First-principles data

We ran SevenNet-0 (machine-learned potential) on Au2Pb (Fd-3m) (+2.4% biaxial strain in the (110) plane) and found that its strain energy is 4.860 meV atom⁻¹ and its mean in-plane normal stress in the tension-positive convention is 1.471 GPa.
We ran Tersoff (force field) on SiGe (P3m1) (+1.6% (0001) biaxial strain) and found that its strain energy is 6.628 meV atom⁻¹ and its mean in-plane normal stress in the tension-positive convention is 3.046 GPa.
When LuGaO3 (P6_3/mmc) ([0001], [11-20] shear strain component = +1.5%) is calculated with SevenNet-l3i5 (machine-learned potential), the strain energy is 0.898 meV atom⁻¹ and the shear stress τ is 1.582 GPa.
We ran DFT (PBE) on SnGe6Pb (Pm) (-2% (100) biaxial strain) and found that its strain energy is 8.165 meV atom⁻¹ and its mean in-plane normal stress in the tension-positive convention is -2.234 GPa.
We ran DFT-LDA on rock-salt PbSe (Fm-3m) (-3% uniaxial strain along [111]) and found that its strain energy is 3.493 meV atom⁻¹ and its uniaxial normal stress (compression negative) is -1.432 GPa.
When CdZn2O3 (Cm) ([100], [010] shear strain component = +1.5%) is calculated with DFT (PBEsol), the strain energy is 0.246 meV atom⁻¹ and the shear stress τ is 0.399 GPa.
When HfTiZr2O8 (P-42m) (+1.5% axial strain in the [001] direction) is calculated with DFT (PBE), the strain energy is 1.906 meV atom⁻¹ and the uniaxial normal stress (compression negative) is 3.631 GPa.
We ran DFT (PBEsol) on Li2TaNbO6 (R3) (+4.5% axial strain in the [1-100] direction) and found that its strain energy is 10.85 meV atom⁻¹ and its uniaxial normal stress (compression negative) is 7.457 GPa.
When a free-standing 2D crystal of HfTiS2Se2 (+2% in-plane biaxial strain) is calculated with PET-OMat-S (machine-learned potential), the strain energy is 7.457 meV atom⁻¹ and the mean normal membrane stress (tension positive) is 1.545 N/m.
When ThRu3Si2 (P6/mmm) (+2% (11-20) biaxial strain) is calculated with r2SCAN meta-GGA (remark: doubtful), the strain energy is 15.52 meV atom⁻¹.
When InP (indium monophosphide) (+3% (001) biaxial strain) is calculated with PBE+D3(BJ), the strain energy is 11.43 meV atom⁻¹ and the mean in-plane normal stress in the tension-positive convention is 2.303 GPa.
When Hg3Zn3S5Se (P3m1) (+2% equibiaxial strain in (0001), other strain components zero) is calculated with DFT (PBEsol), the strain energy is 7.177 meV atom⁻¹ and the mean in-plane normal stress in the tension-positive convention is 2.472 GPa.
When GeSiO4 (C2) (+1% (010) biaxial strain) is calculated with MACE-MPA-0 (machine-learned potential), the strain energy is 0.897 meV atom⁻¹ and the mean in-plane normal stress in the tension-positive convention is 0.863 GPa.
When corundum-type indium sesquioxide (R-3c) (+1% (0001) biaxial strain) is calculated with DFT (PBEsol), the strain energy is 2.344 meV atom⁻¹ and the mean in-plane normal stress in the tension-positive convention is 3.070 GPa.
When RuPtNi2Si4 (Pm) (+3% axial strain in the [100] direction) is calculated with PET-MAD-S 1.6 (machine-learned potential), the strain energy is 2.738 meV atom⁻¹ and the uniaxial normal stress (compression negative) is 2.197 GPa.
When Ga5Al3As4Sb4 (Cm) (+2% axial strain in the [100] direction) is calculated with DFT-LDA, the strain energy is 3.292 meV atom⁻¹ and the uniaxial normal stress (compression negative) is 2.158 GPa.
When PtNiAl2 (P2_1) (+0.8% (010) biaxial strain) is calculated with DFT (PBE), the strain energy is 1.615 meV atom⁻¹ and the mean in-plane normal stress in the tension-positive convention is 2.319 GPa.
When Cs2S3 (dicesium trisulfide) (Cmc2_1) (-2% (010) biaxial strain) is calculated with DFT (PBEsol), the strain energy is 1.898 meV atom⁻¹ and the mean in-plane normal stress in the tension-positive convention is -0.370 GPa.
We ran DFT (PBE) on AsTe (Fm-3m) (+2.4% [111] uniaxial strain, lateral dimensions fixed) and found that its strain energy is 3.107 meV atom⁻¹ and its uniaxial normal stress (compression negative) is 1.863 GPa.
When SnPbGe2 (P-4m2) (-1.5% (110) biaxial strain) is calculated with r2SCAN meta-GGA, the strain energy is 3.489 meV atom⁻¹ and the mean in-plane normal stress in the tension-positive convention is -1.238 GPa.
We ran rigid-ion Morse (force field) on CoNi3O4 (Cmmm) (+1% axial strain in the [001] direction) and found that its strain energy is 0.789 meV atom⁻¹ and its uniaxial normal stress (compression negative) is 2.700 GPa.
We ran DFT (PBE) on Nb3Mn8Al (P3m1) (-3% (0001) biaxial strain) (remark: doubtful) and found that its strain energy is 27.76 meV atom⁻¹.
We ran AM05 on In3PAsSb (Imm2) (+1.5% (100) biaxial strain) and found that its strain energy is 4.154 meV atom⁻¹ and its mean in-plane normal stress in the tension-positive convention is 1.464 GPa.
We ran DFT (PBE) on Ru2Ir2Cu3Al7 (P4mm) (+1.2% (100) biaxial strain) (remark: doubtful) and found that its strain energy is 3.100 meV atom⁻¹.
When Na3HfF8 (Cmcm) (-3% (010) biaxial strain) is calculated with PET-OMAD-S (machine-learned potential), the strain energy is 6.855 meV atom⁻¹ and the mean in-plane normal stress in the tension-positive convention is -2.489 GPa.
We ran Tersoff (force field) on Ge3Si (Cm) (+3% (001) biaxial strain) and found that its strain energy is 19.56 meV atom⁻¹ and its mean in-plane normal stress in the tension-positive convention is 4.569 GPa.
When cubic perovskite rubidium trifluorozincate (Pm-3m) ([110], [001] shear strain component = +0.75%) is calculated with DFT (PBEsol), the strain energy is 0.090 meV atom⁻¹ and the shear stress τ is 0.286 GPa.
We ran GFN1-xTB (tight binding) on Ge3Si5 (Amm2) (+2% equibiaxial strain in (100), other strain components zero) and found that its strain energy is 9.951 meV atom⁻¹ and its mean in-plane normal stress in the tension-positive convention is 3.288 GPa.
We ran DFT (PBEsol) on Nb6CN2 (P-3m1) (-3% (0001) biaxial strain) and found that its strain energy is 34.99 meV atom⁻¹ and its mean in-plane normal stress in the tension-positive convention is -13.58 GPa.
When HgZnSe2 (P3m1) (-0.8% (10-10) biaxial strain) is calculated with MACE-MPA-0 (machine-learned potential), the strain energy is 0.813 meV atom⁻¹ and the mean in-plane normal stress in the tension-positive convention is -0.599 GPa.
We ran PET-OMat-S (machine-learned potential) on Zn2GeSiN4 (Pc) (+0.5% (100) biaxial strain) and found that its strain energy is 0.721 meV atom⁻¹ and its mean in-plane normal stress in the tension-positive convention is 2.008 GPa.
When In8SeSTe6 (Cmm2) (+3% axial strain in the [010] direction) is calculated with DFT (PBE), the strain energy is 2.231 meV atom⁻¹ and the uniaxial normal stress (compression negative) is 0.725 GPa.